Simulation summary

HfFe2Si2(0 1 0) surface [#57], t_film = 13.9 Å | r²SCAN (remark: doubtful) | density of states within about 0.2 eV of the Fermi level: 0.489 states/eV per atom | spin polarisation near the Fermi level: -17.44 % | largest spin moment on one atom: 1.961 μB
ZnPd2Mg6(11-20) surface [#164], t_film = 6.9 Å | HISS | density of states within about 0.2 eV of the Fermi level: 0.376 states/eV per atom
Hf2Zr7 [P-62m], (10-10) surface, 7.5 Å film | WC | density of states within about 0.2 eV of the Fermi level: 1.597 states/eV per atom
Sm3SbO3(0 0 1) surface [#12], t_film = 10.5 Å | GGA-PBEsol | density of states within about 0.2 eV of the Fermi level: 3.787 states/eV per atom | spin polarisation near the Fermi level: 98.60 % | largest spin moment on one atom: 5.134 μB
SnPd2Ti2(0001) surface [#166], t_film = 14.2 Å | HSE | density of states within about 0.2 eV of the Fermi level: 0.306 states/eV per atom | spin polarisation near the Fermi level: 49.25 % | largest spin moment on one atom: 0.999 μB
Cu4HfY(1 1 0) surface [#123], t_film = 9.4 Å | HSE12s | density of states within about 0.2 eV of the Fermi level: 0.542 states/eV per atom
Ta2Nb [I4/mmm], (100) surface, 11.5 Å film | TASK | density of states within about 0.2 eV of the Fermi level: 0.949 states/eV per atom
NiTaSi(10-10) surface [#189], t_film = 5.3 Å | r²SCAN | density of states within about 0.2 eV of the Fermi level: 0.917 states/eV per atom
AlTi2N [#194] | GGA-PBEsol | density of states within about 0.2 eV of the Fermi level: 0.461 states/eV per atom
InAgAu(1 1 0) surface [#107], t_film = 6.7 Å | r²SCAN (remark: doubtful) | density of states within about 0.2 eV of the Fermi level: 0.353 states/eV per atom
AlPt4Sc2Ge(0 1 0) surface [#38], t_film = 8.8 Å | HSE | density of states within about 0.2 eV of the Fermi level: 0.304 states/eV per atom
Au5ScY4(1 1 0) surface [#123], t_film = 9.9 Å | r²SCAN (remark: doubtful) | density of states within about 0.2 eV of the Fermi level: 0.882 states/eV per atom